First-principles data

| crystal | space group | system | theory | result |
|---|---|---|---|---|
| rubidium sodium hydride RbNa3H4 | Pm-3m | - | LDA (VWN) | theoretical band gap 2.22 eV |
| indium gallium aluminum nitride InGa2Al3N6 | P1 | neutral nitrogen monovacancy (V(N)) (site 1 of 6), 24-atom cell, chemical potentials of the pure elements | r2SCAN meta-GGA | formation energy 4.40 eV |